Computed values

## hydrogen loss from adsorbed CH<sub>3</sub>CH<sub>2</sub>OH (CH<sub>3</sub>CH<sub>2</sub>OH* → CH<sub>2</sub>CH<sub>2</sub>OH* + H*) on the Rh(111) slab carrying 1.9 preadsorbed C5H4Me groups per nm², 1.57 nm² surface supercell
optB88-vdW//rev-vdW-DF2 results
remark: the same calculation in rev-vdW-DF2 missed its lab check on clean surfaces' barriers; it binds differently on the clean surface; the clean surface's cell may differ in width
ΔΔE_TS (covered − clean, each vs. gas phase): 0.17 eV

## pristine Ir(111), band of the antisymmetric Ir-O stretch of O bonded to three Ir (2 modes per cell) at the reacting site after the step RuO4 → RuO3* + O*, 1.0 nm² supercell
rev-vdW-DF2 results
remark: not checked against measurements; the product may have lower forms
IR intensity per cell with the field normal to the surface: 0.0 km/mol

## amorphous indium gallium zinc oxide with an atomic ratio of In:Ga:Zn = 1:1:4, O atom (neighbours Zn at 1.90 Å (which has 4 O), Zn at 1.92 Å (4 O), Zn at 1.93 Å (4 O), In at 2.58 Å (6 O); 2.68 Å from the defect) at interstitial H (charge -1; as H on metal; nearest metals Zn at 1.7 Å, In at 2.0 Å, Zn at 2.8 Å, In at 3.3 Å and Zn at 3.4 Å)
LAK on r2SCAN geometries results
remark: such values missed their lab check; a learned potential made the glass; usually not the lowest form at this charge; the sign means little, as η is near 1
¹⁷O C_Q: 2.45 MHz
quadrupole asymmetry parameter η: 0.94

## amorphous indium gallium zinc oxide with an atomic ratio of In:Ga:Zn = 2:1:1, Zn atom (bonded to 4 O; 3.19 Å from the defect) at an O vacancy with one H 2.3 Å away (charge -1; as H on metal; the missing O was bonded to 1 In and 2 Ga; the metals nearest to the vacant site are Ga at 1.7 Å, In at 1.7 Å, Ga at 2.2 Å, Zn at 3.2 Å and In at 3.2 Å)
r2SCAN results
remark: not checked against measurements; a learned potential made the glass; it may ionize in a larger cell; metals trap two of the electrons, and in HSE06 such forms are almost never as stable as charge +1; without the cell's charged background, about 0.2 eV higher per unit of positive charge; with the core hole its sign may differ
initial-state contribution to the Zn 1s binding energy shift from the average over Zn atoms in the defect-free film: 0.37 eV
initial-state contribution to the Zn 1s binding energy shift, referenced to the same atom with no defect present: 0.18 eV

## clean Ge(100)-p(2×2) surface with asymmetric dimers, N atom (in H3N2; bonded to 2 H and N, and to Ge of the surface) of the adsorbed product of the step N2H4 → NHNH2* + H* (N2H4 dissociates at a bond to H), 0.78 nm⁻² coverage
PBEsol ΔSCF on r2SCAN+rVV10 geometries results
remark: not checked against measurements; the product may have lower forms
N 1s CLS vs. the N site with 2 H and one N as bonded neighbors in gas-phase N<sub>2</sub>H<sub>4</sub>: -0.03 eV

## Ta (P4<sub>2</sub>/mnm, no. 136), interstitial He (He<sub>i</sub>), energetically most favorable site, chemical potential taken from gaseous He
RPBE on rescaled r2SCAN geometries results
remark: not checked against measurements
energy of solution ΔE<sub>sol</sub> (ZPE not included): 3.35 eV
ΔE<sub>sol</sub> (with r2SCAN ZPE correction): 3.42 eV

## free-standing (111) slab of polar orthorhombic (Pca21) ZrO<sub>2</sub> with 6 cation layers, spontaneous polarization along c, positive termination takes up 1 OH⁻ and negative termination 1 H⁺, both per 46 Å²
r2SCAN+rVV10 results
remark: not checked against measurements
distance between cation planes 1 and 2, counting from the positively polarised side: 2.975 Å
distance between cation planes 2 and 3, counting from the positively polarised side: 2.958 Å
distance between cation planes 3 and 4, counting from the positively polarised side: 2.964 Å
distance between cation planes 4 and 5, counting from the positively polarised side: 2.969 Å
distance between cation planes 5 and 6, counting from the positively polarised side: 2.954 Å

## Zr in place of one Si atom 1.5 Å below the Si-terminated IrSi(011) surface, axes b < a < c
RPBE on rescaled rev-vdW-DF2 geometries results
remark: the same calculation in rev-vdW-DF2 missed its lab check on pure metals; a whole plane shifted sideways, so it may depend on the slab's size
formation energy of substitutional Zr on the Si site (referenced to the elemental solids): 0.68 eV

## fluorinated rutile GeO<sub>2</sub>(110) with 5.6 terminal and 5.6 bridging F per nm², etch step *GeF + HCl(g) → *GeF-Cl + H (on 1 O) (HCl splitting its H-Cl bond), 1.07 nm² supercell
r2SCAN+rVV10 results
remark: sensitive to the slab's thickness
vacuum-aligned HOMO level of the starting slab: -9.76 eV
pre-reaction lowest unoccupied energy level of the slab with respect to vacuum: -7.01 eV

## TiO<sub>2</sub> (P4<sub>2</sub>/mnm, no. 136), rutile type, tensile loading in the [110] direction, transverse and shear stresses relaxed
r2SCAN results
remark: past the first instability in r2SCAN
σ<sub>true</sub> (tension, ε = 13.8%): 30.0 GPa
σ<sub>true</sub> (tension, ε = 15%): 30.0 GPa
σ<sub>true</sub> (tension, ε = 17.5%): 29.8 GPa
σ<sub>true</sub> (tension, ε = 20%): 28.7 GPa

## Si(100)-(2×1), with one H on each dimer atom, then modified (H replaced by Br: 5.1 per nm²), recoil ejection of SiBr from the surface, kick along the outward normal to the group SiBr as a whole, which has 3 Si-Si bonds to the surface and whose Si lies 2.08 Å below the highest atom, 1.18 nm² cell at 0 K, one trajectory after a recoil of 17.54 eV
r2SCAN molecular dynamics results
pull-back force on SiBr at 9.35 fs: 3.37 eV/Å
pull-back force on SiBr at 19.14 fs: 4.64 eV/Å
pull-back force on SiBr at 29.24 fs: 4.11 eV/Å
pull-back force on SiBr at 39.75 fs: 2.17 eV/Å
pull-back force on SiBr at 52.6 fs: 1.73 eV/Å
pull-back force on SiBr at 64.23 fs: 1.64 eV/Å

## alpha-Al<sub>2</sub>O<sub>3</sub> (R-3c, no. 167), Cr substituting for Al (Cr<sub>Al</sub>), charge -1, spin 2, about C1 symmetry, nucleus: O with 3 Al at 1.79 to 1.91 Å and 1 Cr at 2.04 Å, 2.04 Å from the atom with the most spin
r2SCAN on HSE06 geometries results
remark: in a test radical the isotropic part was over 25% off the all-electron value
isotropic ¹⁷O hyperfine constant A<sub>iso</sub>: -9.53 MHz
electron–nuclear dipolar coupling constant T for ¹⁷O (A∥ = A<sub>iso</sub> + 2T): -0.97 MHz